Simulation summary

Formula; System; Functional; Remark; Result
α-cristobalite SiO2 (101) with silanol number α_OH = 4.9 nm⁻² (single silanols); "O atom (in C4H12NO3Si; bonded to H and O; donating an H bond to O) of the adsorbed product of the step O-SiMe2(NMe2)* + O3 → O-SiMe(NMe2)(CH2-OOOH)* (earlier: SiMe2(NMe2)2 binds at O-H and loses NMe2 as HNMe2), coverage 0.61 per nm²"; r2SCAN ΔSCF on r2SCAN+rVV10 geometries; "not checked against measurements; the product may have lower forms"; ΔBE_initial(O 1s) vs O bonded to O in gas-phase O3 -0.94 eV
Al2O3(0001) (α phase, clean surface); O atom (bonded to H and O, and to Al of the surface) of intact adsorbed H2O2, coverage 0.73 per nm²; r2SCAN ΔSCF on r2SCAN+rVV10 geometries; not checked against measurements; initial-state part of the O 1s shift (relative to O bonded to H and O in gaseous H2O2) 1.82 eV